Compound  Case  Method  Remark  Result
cyclo[CH(SiI2)CHCHCHCH] adsorbed on Si-terminated Mo5Si3(110)  -  r2SCAN+rVV10//rev-vdW-DF2  the same calculation in rev-vdW-DF2 missed its lab check; some starts fell apart, so it may be short-lived  ΔEf [HI(g)/SiH4(g)/CH4(g)/H2(g) reference] 2.70 eV
SiF2CH3/Pt(111)  -  optB88-vdW//rev-vdW-DF2  the same calculation in rev-vdW-DF2 missed its lab check  ΔEf [CH4(g)/SiH4(g)/HF(g)/H2(g) reference] -3.99 eV
Ni(CH3C(O)CHC(CH2)O)(acac) adsorbed on Al-terminated NiAl(100)  acac: acetylacetonate  rev-vdW-DF2  this method missed its lab check; some starts fell apart, so it may be short-lived  reaction energy to form it from solid nickel and gaseous CH4, H2O and H2 4.48 eV
interstitial H in amorphous Sn-Zn oxide (Sn:Zn = 1:2)  mean over sites, Fermi level at the conduction band minimum, against ½H2  HSE06  a learned potential made the glass; not checked against measurements  charged-state formation energy (q = +1) -0.72 eV
interstitial-type H defect near the interface of an orthorhombic Hf0.5Zr0.5O2(100) layer on non-crystalline SiO2  1.8 Å into the amorphous SiO2 from interface 1, bonded to 1 O at charge +1, bonded to 1 Si at charge -1, Fermi level at the VBM of orthorhombic Hf0.5Zr0.5O2, against H2 molecules  r2SCAN  one site in one model; the H stays a proton, with its electrons on the stack's own atoms; not checked against measurements  ΔHf (q = 0) 1.69 eV
CH2OH adsorbed on Ru(0001) precovered with 0.6 cymene per nm²  1.59 nm² cell, cymene: p-cymene  optB88-vdW//rev-vdW-DF2  the same calculation in rev-vdW-DF2 missed its lab check on clean surfaces  ΔE_form with CH4, H2O and H2 gases as the energy reference 0.85 eV
cyclo[CCHCHCHCHCH] adsorbed on Al/Ru-terminated RuAl(110)  -  RPBE//rev-vdW-DF2  the same calculation in rev-vdW-DF2 missed its lab check  formation energy referenced to gas-phase CH4 and H2 7.73 eV
adsorbed CHOH on Ir(211) with preadsorbed CO at 9.1 per nm²  surface cell area 1.09 nm²  optB88-vdW//rev-vdW-DF2  the same calculation in rev-vdW-DF2 missed its lab check on clean surfaces  ΔE_form with CH4, H2O and H2 gases as the energy reference 1.32 eV; weakening of adsorption relative to the clean surface (positive if weaker) 0.85 eV
adsorbed CH2CH2I on Rh(111) with preadsorbed Cl at 6.0 atoms/nm²  surface cell area 1.01 nm²  RPBE//rev-vdW-DF2  the same calculation in rev-vdW-DF2 missed its lab check on clean surfaces  ΔE_form with CH4, HI and H2 gases as the energy reference 2.85 eV
O-site vacancy in 5:1 In:Mg amorphous oxide (cation atomic ratio)  mean over sites, EF = Ec, versus ½O2  HISS  a learned potential made the glass; not checked against measurements; some of its traps are shallow in r2SCAN, and may ionise in a larger cell  charged-state formation energy (q = 0) 3.79 eV
O_i near Al2O3/Ga-terminated GaAs(001)  6.2 Å into the amorphous Al2O3 from interface 1, the upper cation-terminated (001) face of GaAs against Al2O3, bonded to 1 Al + 1 O at charge 0, bonded to 3 Al at charge -2, Fermi level at the VBM of GaAs, against O2 molecules  HISS  one site in one model; not checked against measurements  ΔHf (q = 0) 0.50 eV
interstitial-type H defect near the interface of an orthorhombic Hf0.5Zr0.5O2(100) layer on non-crystalline Al2O3  0.1 Å into the amorphous Al2O3 from interface 1, bonded to 1 O at charge +1, bonded to 2 Al at charge -1, Fermi level at the VBM of orthorhombic Hf0.5Zr0.5O2, against H2 molecules  HSE06  one site in one model; not checked against measurements  ΔHf (q = +1) -3.14 eV
Ti(N(CH3)2)Cl2 adsorbed on a (0001)-oriented Ti5Si3 substrate with a mixed Si/Ti terminating layer  -  RPBE//rev-vdW-DF2  the same calculation in rev-vdW-DF2 missed its lab check; the program warned about an electronic state  ΔEf (vs. Ti(s), CH4(g), NH3(g), HCl(g), H2(g)) -2.56 eV
CH3O adsorbed on HfN(100) exposing both Hf and N atoms  -  optB88-vdW//rev-vdW-DF2  the same calculation in rev-vdW-DF2 missed its lab check  ΔE_form with CH4, H2O and H2 gases as the energy reference -0.93 eV
Mo(CH3C(O)CC(CH3)O)(acac) adsorbed on Mo(110) precovered with 11.4 O per nm²  1.75 nm² cell, acac: acetylacetonate  r2SCAN+rVV10//rev-vdW-DF2  the same calculation in rev-vdW-DF2 missed its lab check on clean surfaces; the layer rearranges into a higher form than its reference, and a lower one may exist; an adsorbed state may be short-lived; the layer has a lower arrangement that the search missed  reaction energy to form it from solid molybdenum and gaseous CH4, H2O and H2 10.58 eV; weakening of adsorption relative to the clean surface (positive if weaker) 4.17 eV
O interstitial near the amorphous La2O3/amorphous SiO2 interface  d = 3.3 Å from interface 1 (a-La2O3 side), La_3O_1 neighbour shell at q = 0, La_4 at q = -2, EF = EV of a-La2O3, O2 molecule reservoir  r2SCAN  one site in one model; not checked against measurements  ΔHf (q = 0) -0.55 eV
SiH3SiH2 on Si-terminated CoSi2(111) pre-covered with 2.7 Cp nm⁻²  surface cell area 1.49 nm²  optB88-vdW//rev-vdW-DF2  the same calculation in rev-vdW-DF2 missed its lab check on clean surfaces; the layer rearranges into a higher form than its reference, and a lower one may exist; the search may have missed a lower arrangement of the layer  formation energy referenced to gas-phase SiH4 and H2 -0.81 eV
interstitial F near the interface of amorphous HfO2 on amorphous InGaZn4O7  0.4 Å into the amorphous InGaZn4O7 from interface 2, bonded to 2 Hf at charge +1, bonded to 1 Hf at charge -1, Fermi level at the VBM of amorphous InGaZn4O7, against F2 molecules  HSE06  one site in one model; includes a wider rearrangement of the stack; the defect moves or rebonds away from this site; not converged with the cell's size; not checked against measurements  ΔHf (q = 0) -0.58 eV
Al(CH3CH(CH2)CH3)3Cl adsorbed on Al/Cu-terminated θ-CuAl2(101)  -  rev-vdW-DF2  this method missed its lab check  reaction energy to form it from solid aluminum and gaseous CH4, HCl and H2 5.34 eV
interstitial O near the SiO2/4H-SiC interfaces on both polar faces  3.9 Å into the amorphous SiO2 from interface 2, the C face, (000-1), of 4H-SiC against SiO2, bonded to 2 Si at charge 0, bonded to 2 Si at charge -2, Fermi level at the VBM of 4H-SiC, against O2 molecules  r2SCAN  one site in one model; its rebonding leaves an atom further out short of a bond; the defect moves or rebonds away from this site; not checked against measurements  ΔHf (q = 0) 1.41 eV; ΔHf (q = -1) 1.38 eV
an O vacancy in amorphous In-Ti oxide (In:Ti = 5:1)  mean over 3 sites with 4 In around the O site, Fermi level at the conduction band minimum, against ½O2  HSE06  a learned potential made the glass; not checked against measurements; single trapped electrons weren't searched, and may be lower in hybrids  charged-state formation energy (q = +2) 2.61 eV
oxygen adatom on Si-terminated Mo3Si(110) bearing 14.8 preadsorbed Si atoms per square nanometre  surface cell area 1.35 nm²  optB88-vdW//rev-vdW-DF2  the same calculation in rev-vdW-DF2 missed its lab check on clean surfaces; the surface itself rearranges; the layer has a lower arrangement that the search missed  formation energy referenced to gas-phase H2O and H2 -1.92 eV; weakening of adsorption relative to the clean surface (positive if weaker) -1.16 eV
CoCl on Al/Co-terminated CoAl(110) with 14.3 preadsorbed Al atoms/nm²  surface cell area 0.91 nm²  rev-vdW-DF2  this method missed its lab check on clean surfaces; the surface itself rearranges; an adsorbed state may be short-lived  formation energy w.r.t. Co(s) + HCl(g) + H2(g) -1.19 eV
Ga-on-Si substitution near the Si3N4/polar Al0.25Ga0.75N interfaces  4.0 Å into the amorphous Si3N4 from interface 1, the metal face, (0001), of Al0.25Ga0.75N against Si3N4, at a site bonded to 4 N, Fermi level at the VBM of Al0.25Ga0.75N, against α-Ga and Si  HISS  one site in one model; a hybrid's energy for a metal is a doubtful reference; not checked against measurements  ΔHf (q = 0) 4.26 eV; ΔHf (q = -1) 5.51 eV